{"formula": "Cd5SnS2Se4", "sg": "C2/m, No. 12", "xc": "PET-MAD-S 1.6 (machine-learned potential)", "frequency of the lowest Γ-point optical mode (negative values denote imaginary frequencies) [1/cm]": 40.86}
{"formula": "MnMg2Cl6", "sg": "C2/m, No. 12", "case": "FM spin arrangement", "xc": "r2SCAN", "remark": "doubtful: it includes the strain energy of another functional's geometry", "ΔH_f [eV/atom]": -1.97}